Within DFT (PBEsol), an atomically thin sheet of hafnium disulphide is found to have a lowest optical phonon frequency at Γ (imaginary shown as negative) of 155.8 cm-1.

Within DFT (PBEsol), fluorite-type cobalt disilicide (space group #225) (-1.6% equibiaxial strain in (001)) is found to have a lowest optical phonon frequency at Γ (imaginary shown as negative) of 325.0 cm-1.